Simulation summary

We ran HSE on the B–vacancy complex (B_Mg–Va_Mg) in MgO (space group Fm-3m) (charge 0, spin 1/2, about Cs symmetry, nucleus: Mg with 6 O at 2.00 to 2.23 Å, 2.23 Å from the atom with the most spin) (remark: HSE06, which gave the structure, may spread the hole too far) and found that its quadrupole coupling eQVzz/h of ²⁵Mg is 6.02 MHz, its field-gradient asymmetry η is 0.07, its net spin on the atom (in its Voronoi cell) is 0.007 electrons, its net s spin on the atom (in its PAW sphere) is -0.002 electrons, its net p spin on the atom (in its PAW sphere) is 0.001 electrons and its net d spin on the atom (in its PAW sphere) is 0.003 electrons. When the Mg–vacancy complex (Mg_Hf–Va_O) in polar orthorhombic HfO2 (space group Pca2_1) (charge +1, spin 1/2, on the O site with 3 Hf at a mean 2.10 Å, about C1 symmetry, nucleus: Mg with 6 O at 2.05 to 2.27 Å, part of the defect, 2.24 Å from the atom with the most spin) is calculated with r2SCAN on HSE06 geometries (remark: this charge is never the stable one; the electron may be partly the host's own), the quadrupole coupling eQVzz/h of ²⁵Mg is -8.96 MHz and the net spin on the atom (in its Voronoi cell) is -0.004 electrons.